DFT-r2SCAN predicts that V₃YO₉ (space group C222₁) has an incompressibility of 51 GPa. r²SCAN+rVV10 predicts that the cubic perovskite cesium cadmium bromide (110) surface has a surface energy γ of 0.31 J m⁻². DFT-r2SCAN gives Ga₅Rh₆Fe (space group Cmmm) a ρ of 10.50 g/cm³, an energy above the convex hull of competing phases of -1 meV per atom, a cohesive energy (E_coh) of 4.96 eV/atom and a N(EF) of 0.31 per eV per atom. DFT-r2SCAN gives MnGaAl (space group Amm2) a net magnetization of 0.00 Bohr magnetons per atom. DFT-r2SCAN gives the CdAg₂SiO₄ (100) surface (space group I4̄) (remark: with the H2O split) a H₂O adsorption energy at a metal or metalloid cation site of -1.14 eV and a cation-site adsorption energy of H₂O relative to that of NH₃ of -0.06 eV. DFT-r2SCAN gives Pt₂Fe₃ (space group I4/mmm) a maximum magnetic moment on an individual atom of 3.32 μB, a μ0M of 1.74 T, a modulus of the electron spin polarization P(EF) of 53 % and a min(E_non-FM) − EFM of 43 meV per magnetic atom. DFT-r2SCAN gives Au₃Mg₄Ge (space group P4/mmm) an incompressibility of 81 GPa. r²SCAN+U predicts that TiMnLiO₄ (space group C2/c) has a formation energy per atom of -2.64 eV/atom.